Experimentally, ZrO2 (phase not stated) has a formation enthalpy of -1097 kJ/mol (298 K). With DFT-LDA, we obtain for anatase-type ZrO2 (I41/amd) (remark: doubtful: it includes the strain energy of another functional's geometry) a formation energy per atom of -3.73 eV atom⁻¹.
With DFT (PBEsol), we obtain for Fe4TeSeO12 (Cmmm, #65) a formation energy per atom of -1.12 eV atom⁻¹.
Calculations on PtPb4C4Sn (P3m1, #156) with r2SCAN+rVV10 (remark: doubtful: it includes the strain energy of another functional's geometry) yield a formation energy per atom of 1.10 eV atom⁻¹.
Calculations on ordered Al0.5Ga0.5PSe4 (C2, #5) with DFT-LDA (remark: doubtful: it includes the strain energy of another functional's geometry) yield a formation energy per atom of -0.25 eV atom⁻¹.
Calculations on AlGa2LuO6 (R3, #146) (R3 ordered phase, 54% dissimilar pairs) with SevenNet-l3i5 (machine-learned potential) yield a formation energy per atom of -2.53 eV atom⁻¹.
With PET-OMat-S (machine-learned potential), we obtain for Pt4ReEr (F-43m, #216) a formation energy per atom of -0.22 eV atom⁻¹.
Calculations on ordered SnGe0.5Si1.5N4 (Pm, #6) with DFT (PBEsol) yield a formation energy per atom of -0.47 eV atom⁻¹.
Calculations on Ti4In2NO (P-3m1) with r2SCAN meta-GGA yield a formation energy per atom of -1.33 eV atom⁻¹.
Calculations on AuAgRbCsCl6 (F-43m, #216) with r2SCAN meta-GGA yield a formation energy per atom of -1.25 eV atom⁻¹.
Calculations on MoReS2Se2 (P3m1) with r2SCAN meta-GGA (remark: doubtful: it includes the strain energy of another functional's geometry) yield a formation energy per atom of -0.52 eV atom⁻¹.
Calculations on ordered In0.25Ga0.5Al0.25As (Pm, #6) with PET-OMat-S (machine-learned potential) yield a formation energy per atom of -0.33 eV atom⁻¹.
With DFT (PBEsol), we obtain for MgMnSeTe (Pm) a formation energy per atom of -0.54 eV atom⁻¹.
Calculations on ordered PbS0.5Se0.25Te0.25 (Pmmm, #47) with r2SCAN meta-GGA yield a formation energy per atom of -0.58 eV atom⁻¹.
With DFT (PBE), we obtain for AlGa4NSb4 (Cm, #8) a formation energy per atom of -0.03 eV atom⁻¹.
With r2SCAN meta-GGA, we obtain for NiCo2Fe3 (P4/mmm, #123) (remark: doubtful: it includes the strain energy of another functional's geometry) a formation energy per atom of -0.13 eV atom⁻¹.
With DFT (PBEsol), we obtain for GaAlSbAs (R3m) a formation energy per atom of -0.23 eV atom⁻¹.
Calculations on Bi2Hg3 (P-3m1, #164) with PET-OMat-S (machine-learned potential) yield a formation energy per atom of 0.13 eV atom⁻¹.
With r2SCAN meta-GGA, we obtain for Al2Cs2SO3 (R-3m, #166) (remark: doubtful: it includes the strain energy of another functional's geometry) a formation energy per atom of -2.48 eV atom⁻¹.
With revTPSS, we obtain for ordered Ba0.5Sr0.5TiO3 (Pm, #6) (remark: doubtful: it includes the strain energy of another functional's geometry) a formation energy per atom of -3.15 eV atom⁻¹.
Calculations on CdTl2Se2O6 (R-3m, #166) with revTPSS yield a formation energy per atom of -0.88 eV atom⁻¹.
With DFT (PBEsol), we obtain for V2CdSe4 (Fd-3m, #227) a formation energy per atom of -0.57 eV atom⁻¹.
Calculations on ordered W0.5Mo0.5Al5 (P312, #149) with DFT (PBE) yield a formation energy per atom of -0.20 eV atom⁻¹.
Calculations on W2TiSe6 (R-3, #148) with r2SCAN meta-GGA (remark: doubtful: it includes the strain energy of another functional's geometry) yield a formation energy per atom of -0.64 eV atom⁻¹.
With DFT (PBE), we obtain for Nd4FeGa12 (Im-3m) a formation energy per atom of -0.53 eV atom⁻¹.